formula; symmetry; system; theory; net atomic charge of Ti from Bader analysis, defect charge state +4 [e]; net atomic charge of Ti from Bader analysis, defect charge state +3 [e]; net atomic charge of Ti from Bader analysis, defect charge state +2 [e]; net atomic charge of Ti from Bader analysis, defect charge state +1 [e]
ordered In0.25Al0.75P; No. 215; Ti interstitial, atomically ordered alloy; r2SCAN meta-GGA; 1.55; 1.43; 1.22; 1.00